Computed values

Crystal	Space group	System	Method	Result
Nb4CoSi	P4/mcc	(100) surface, no spin	r²SCAN	workfunction 4.31 eV
rhombohedral Sn2O3	R-3	-	r2SCAN+rVV10	shear modulus 24 GPa; Young's modulus 59 GPa
tetragonal MnIn3	P42/mnm	double counting: fixed, kelvin: 600	r2SCAN+DMFT at 600 K with a fixed double counting	spectral weight on magnetic ions normalised to the total at the poorer edge of the DMFT energy gap, assigned 0 if there is no gap or a broad band sets it 0.00 %
cubic BaVO3	-	-	PBEsol+DMFT at 600 K	spectral weight on magnetic ions normalised to the total at the poorer edge of the DMFT energy gap, assigned 0 if there is no gap or a broad band sets it 0.00 %
CsZn4P3	P4/mmm	-	LAK	total magnetic moment per atom 0.00 μB per atom
rhombohedral MgCdTi2O6	R3	-	r²SCAN	cell volume per atom 11.0 A^3/atom
orthorhombic Hf3TaGa2	Fmm2	(113) surface	r²SCAN	surface energy γ 2.17 J/m²
cubic LiH	Fm-3m	-	r²SCAN	H2 release energy 1.87 eV per molecule; first-stage gravimetric H2 release capacity 12.68 %
orthorhombic YAl2N3	Cmc21	-	AFQMC on cohesion (with the RPA's size correction)	E_coh (AFQMC) 5.97 eV per atom; correlation share of E_coh 35 %
tetragonal Fe3Pt4Al	P4/mmm	double counting: fixed, kelvin: 600	r2SCAN+DMFT at 600 K with a fixed double counting	spectral weight on magnetic ions normalised to the total at the poorer edge of the DMFT energy gap, assigned 0 if there is no gap or a broad band sets it 0.00 %
rhombohedral Fe6Co	R-3m	(10-10) surface	r²SCAN	workfunction 4.11 eV
monoclinic Fe4(PO4)3	Cc	-	r2SCAN+U	calculated band-gap energy 0.79 eV
cubic Ti6AuIn	Pm-3	-	r²SCAN	shear modulus 72 GPa; Young's modulus 181 GPa
orthorhombic Sc2GaAs	Cmcm	-	G₀W₀@HSE06 with spin-orbit coupling	E_inv (G0W0, negative for inverted bands) -0.45 eV; energy margin of the topological classification (G0W0) 0.19 eV
tetragonal Sr4Bi2O	I4/mmm	-	r2SCAN+rVV10	total magnetic moment per atom 0.00 μB per atom
double perovskite NiMnIn2O6	-	(111) surface	r2SCAN+U	surface energy γ 1.33 J/m²